With r2SCAN, we obtain for Vac_La^{0} in rock-salt LaSb (Sb-rich case, periodic cell with 32 atoms) a defect formation energy of 3.12 eV.